First-principles data

* zinc-blende InP [F-43m], interstitial O, charge 0, C1 but nearly Cs symmetry, atom: the defect's O, with 1 P and 1 In as neighbours: DFT (r2SCAN) (remark: the defect has a further local mode, which wasn't calculated) P-O-In angle 141 deg